First-principles data

crystal; space group; case; method; remark; result
orthorhombic W2Mo2CrC5 (tungsten molybdenum chromium carbide); Amm2, orthorhombic; -3% (001) biaxial strain; PET-OMat-S (machine-learned potential); -; cell volume per atom 9.6 A^3/atom
orthorhombic Mg3P2O8; Cmce, orthorhombic; -1% (001) biaxial strain; DFT (r2SCAN); -; calculated direct gap Eg,dir 6.497 eV
tetragonal Cu2CoGeTe4; I-42m, tetragonal; -; WC; not the ground state; "electronic DOS in a window of about ±0.2 eV centered on the Fermi energy 0.553 states/eV per atom; spin polarization P close to the Fermi level -43.37 %; maximum local spin moment 1.751 μB"
tetragonal intermetallic Fe2Pt5Zn; I4/mmm, tetragonal; treated as non-magnetic; hybrid DFT (HSE06); -; electronic DOS in a window of about ±0.4 eV centered on the Fermi energy 0.503 states/eV per atom
orthorhombic CdMnSSe; Pmm2, orthorhombic; treated as non-magnetic; DFT (PBEsol); -; energy difference ΔE with respect to the ferromagnetically initialised state 748.1 meV per Mn atom
trigonal Zr3S4Te2; P3m1, trigonal; 3 GPa; DFT (r2SCAN); -; electronic DOS in a window of about ±0.2 eV centered on the Fermi energy 0.225 states/eV per atom
trigonal Hf4ZrS6Se4; P3m1, trigonal; -; PET-OMat-S+D3(BJ) (machine-learned potential); -; bulk modulus B0 41 GPa
monoclinic MgGaF5 (magnesium gallium fluoride); C2/c, monoclinic; -3.6% (100) biaxial strain; DFT (r2SCAN); -; "hole effective mass (harmonic mean over directions) 3.610 mₑ; E_strain 27.60 meV/atom; average in-plane stress (tensile positive) -10.68 GPa"
MgSnO3; R32; -; SevenNet-l3i5 (machine-learned potential); -; cell volume per atom 11.7 A^3/atom
orthorhombic Ba2ZnSbBi; Cmc2_1, orthorhombic; -; DFT (r2SCAN); doubtful: it includes the strain energy of another functional's geometry; E_form -0.95 eV per atom
Cd8SeTe7; Pmm2; -; DFT (r2SCAN); -; bulk modulus B0 41 GPa
InSnO3; P-31m; -1.6% biaxial strain in the (0001) plane; HSE12; -; calculated energy gap 2.73 eV
Ca2Au2STeF2; P4mm; -; vdW-DF3-opt1; without LO-TO splitting; highest Γ-point phonon frequency 314 cm^-1
monoclinic ordered Mg0.5Cd0.5Se; C2/m, monoclinic; -; DFT (r2SCAN); -; calculated energy gap 0.72 eV
Sr4Ni5Pd3Sn2Ge6; Fmm2; -; hybrid DFT (HSE06); -; electronic DOS in a window of about ±0.4 eV centered on the Fermi energy 0.444 states/eV per atom
trigonal CsHgTlCl6 (cesium mercury thallium chloride); P312, trigonal; -; DFT (r2SCAN); -; E_form -1.16 eV per atom
orthorhombic FeCoSe3 (iron cobalt selenide); Cmc2_1, orthorhombic; -; hybrid DFT (HSE06); -; calculated energy gap 0.00 eV
In4Ga3N6Sb; R3m; -; SevenNet-l3i5 (machine-learned potential); -; lowest Γ-point phonon frequency excluding acoustic modes (imaginary reported as negative) 26.21 cm^-1
trigonal TaNbVN3 (tantalum niobium vanadium nitride); P3m1, trigonal; +1.5% (0001) biaxial strain; DFT (r2SCAN); -; "electronic DOS in a window of about ±0.2 eV centered on the Fermi energy 0.098 states/eV per atom; E_strain 10.60 meV/atom; average in-plane stress (tensile positive) 11.09 GPa"
tetragonal intermetallic PdIn5; P4/mmm, tetragonal; -; PET-OMat-S (machine-learned potential); -; E_form -0.18 eV per atom
Pb4SnS3Se2; I4/mmm; +2% uniaxial strain along [110], other dimensions held; PET-MAD-S 1.6 (machine-learned potential); -; "E_strain 3.746 meV/atom; stress along the uniaxial loading direction (positive for tension) 2.128 GPa"
monoclinic TiSb3P; Pm, monoclinic; +2% [010] uniaxial strain; hybrid DFT (HSE06); -; cell volume per atom 23.7 A^3/atom
tetragonal K2CdTiO4 (potassium cadmium titanium oxide); I-4, tetragonal; +2.25% shear deformation between [001] and [110]; evGW0@PBEsol; -; calculated energy gap 4.83 eV
cubic Ba2DyBiO6 (barium dysprosium bismuth oxide); Fm-3m, cubic; -; DFT (PBEsol); -; "spin polarization P close to the Fermi level -95.63 %; maximum local spin moment 4.904 μB"
tetragonal intermetallic Mn2FePtPd2; P4mm, tetragonal; -; DFT (r2SCAN); not the ground state; "length of lattice vector a 2.867 Å; cell length c 10.67 Å; mass density 10.87 g cm⁻³; average nearest-neighbor distance ⟨dNN⟩ 2.681 Å; shortest Fe–X distance (X in the first shell) 2.654 Å; first-shell Fe bond distance (max.) 2.867 Å"
tetragonal ordered Sn0.5Si2.5N4; I-4, tetragonal; -; vdW-DF3-opt2; -; cell volume per atom 10.6 A^3/atom
hexagonal CaMgGe (calcium magnesium germanide); P-62m, hexagonal; +1.6% [0001] uniaxial strain; hybrid DFT (HSE06); -; "calculated direct gap Eg,dir 0.208 eV; 50th-percentile optical transition energy 2.493 eV"
trigonal Mg3Ga3Si2SbO14; P321, trigonal; -; DFT (r2SCAN); -; average electron effective mass 0.39 mₑ
tetragonal intermetallic TaPt2Ni; I4/mmm, tetragonal; -; DFT (PBEsol); -; cell volume per atom 14.3 A^3/atom
trigonal intermetallic Ta3Mn5Co3Zn; P3m1, trigonal; -; SevenNet-l3i5 (machine-learned potential); -; cell volume per atom 12.8 A^3/atom
orthorhombic C2H3P; Cmc2_1, orthorhombic; 3 GPa; vdW-DF-C09; without LO-TO splitting; highest Γ-point phonon frequency 2879 cm^-1
CaSb2O6; P4/mmm; -; SCAN; doubtful: it includes the strain energy of another functional's geometry; E_form -1.97 eV per atom